First-principles data

| crystal | space group | case | functional | calculated band gap [eV] |
|---|---|---|---|---|
| Zn5SSe2Te2 | R3m | -1.2% uniaxial strain along [11-20] | GGA-PBE | 0.33 |